First-principles data

formula & space group & system & measured & method & remark & result \\
\hline
SrPdBi$_2$ intermetallic & P4/nmm, No. 129 & (1 0 1)-oriented surface & - & RPBE & - & adsorption energy of atomic hydrogen at the GGA-RPBE level 0.208 eV; DFT-RPBE CO adsorption energy -0.52 eV; ΔE_H* − ΔE_CO* from RPBE 0.73 eV \\
yttrium copper scandium oxide YCu$_{18}$Sc$_{17}$O$_{36}$ & P$\bar{3}$m1, No. 164 & - & - & r²SCANh & - & ρ 4.63 g/cc; E$_{hull}$ (compound itself excluded from the hull) 5 meV per atom \\
cobalt palladium silicide CoPdSi & P4/nmm, No. 129 & - & - & r2SCAN meta-GGA & the magnetic order is undecided & magnetization M 0.10 μB per atom \\
manganese aluminum chloride MnAlCl$_6$ & C2, No. 5 & - & - & r²SCAN+rVV10 & - & min ω$_{opt}$(Γ) -54 cm-1; maximum zone-center phonon frequency without the nonanalytic correction 405 cm-1 \\
titanium nitride TiN & - & (1 0 0)-oriented surface & - & r2SCAN meta-GGA & on (100), S next to Ti, H to N and Ti & ΔE‡_diss(H$_2$S*, r²SCAN) 0.16 eV; r2SCAN saddle-point energy for H$_2$S dissociation -0.18 eV \\
sodium copper sulfide NaCu$_4$S$_4$ & P$\bar{3}$m1, No. 164 & - & - & r2SCAN meta-GGA & - & ρ 4.46 g/cc; E$_{hull}$ (compound itself excluded from the hull) 8 meV per atom; cohesive energy 3.64 eV/atom; electronic density of states at the Fermi level N(E$_F$) 0.24 per eV per atom \\
strontium lanthanum oxide Sr$_5$LaO$_6$ & C2/m, No. 12 & - & - & r2SCAN meta-GGA & - & modulus of rigidity 59 GPa; Young's modulus 149 GPa \\
K$_2$MgMoO$_2$(PO$_4$)$_2$ & P1, No. 1 & - & - & r2SCAN meta-GGA & - & magnetization M 0.00 μB per atom \\
Ti3SnO8 & Cmmm & - & - & the RPA on the rivals' mixture (on r²SCAN's orbitals) & - & RPA energy relative to competing phases 24 meV per atom \\
aluminum nitride AlN & - & - & band gap = 6.1 eV (direct) & GW (G0W0@r²SCAN) & - & theoretical band-gap energy 6.37 eV \\
In$_8$W(PF$_6$)$_7$F$_6$ & P$\bar{1}$, No. 2 & - & - & r2SCAN meta-GGA & - & theoretical band-gap energy 0.80 eV \\
PmAgGa$_3$ intermetallic & I$\bar{4}$m2, No. 119 & - & - & r²SCAN+rVV10 & - & proportion of the equilibrium crystal habit covered by {001} faces 0.0 % \\
LiPt$_2$Sn$_4$ intermetallic & R$\bar{3}$m, No. 166 & spin-paired calculation & - & r²SCAN+rVV10 & - & average volume per atom 20.3 A^3/atom \\
hafnium arsenide Hf$_3$As$_4$ & I$\bar{4}$3d, No. 220 & - & - & r²SCAN+rVV10 & - & average volume per atom 18.9 A^3/atom \\
Y2CuO4 & Cmce & - & - & r2SCAN meta-GGA & - & average volume per atom 12.5 A^3/atom \\
indium tin bromide In$_2$SnBr$_6$ & P$\bar{1}$, No. 2 & - & - & HSE06 hybrid DFT & - & theoretical lowest direct bandgap 2.81 eV \\